Simulation summary

HSE06@PBE run on strontium gallium tantalate (Sr2GaTaO6) (space group I4/m, no. 87) finished: calculated band gap = 6.04 eV
PBEsol+D3(BJ) run on magnesium zinc oxide MgZnO2 (space group P4/mmm, no. 123) finished: energy of mixing ΔE_mix (reference states: MgO and ZnO, both in space group Fm-3m) = -7.326 meV/atom